DFT results

| compound | symmetry | case | functional | remark | result |
|---|---|---|---|---|---|
| HfTiCrN₃ | P3m1 | neutral Hf vacancy, 24-site supercell | LDA | not the ground state | DOS near E_F (about ±0.4 eV) 0.463 states/eV per atom; spin polarisation of the electronic states near the Fermi level 20.98 %; maximum local spin moment 2.270 Bohr magnetons |
| BaPd6Ge4 | P-6m2 | neutral Ge vacancy (9-fold site), 33-atom cell | r²SCAN | - | DOS near E_F (about ±0.4 eV) 0.398 states/eV per atom |
| GaPtMg₂O₆ | R3 | neutral Ga-on-Pt antisite, 40-site supercell | HSE06 | doubtful: the average over energy may be far from the value at the Fermi level itself, and can even change the other way | DOS near E_F (about ±0.4 eV) 0.237 states/eV per atom |
| inverse Heusler CoFe₂Ge | - | Pd incorporated on the Co sublattice, 1-in-8 replacement | vdW-DF2 | - | DOS near E_F (about ±0.4 eV) 0.717 states/eV per atom; spin polarisation of the electronic states near the Fermi level -11.98 %; net magnetic moment of the simulation cell (spin only) 41.47 Bohr magnetons; maximum local spin moment 2.656 Bohr magnetons |
| Ni₄YbP₂ | P4₂/mnm | - | LDA | - | DOS near E_F (about ±0.4 eV) 0.685 states/eV per atom |
| Sr3Zn3Al | P-1 | neutral Zn vacancy (next to 1 Al and 1 Zn), 28-atom cell | HISS | - | DOS near E_F (about ±0.4 eV) 0.571 states/eV per atom |
| K2NbRuO6 | Fm-3m | S substituting for O, 1 in 24 | LDA | - | DOS near E_F (about ±0.4 eV) 0.475 states/eV per atom |
| Zn₂RhTa | P4mm | neutral Zn-on-Rh antisite, 32-site supercell | r2SCAN+D3(BJ) | - | DOS near E_F (about ±0.4 eV) 0.445 states/eV per atom |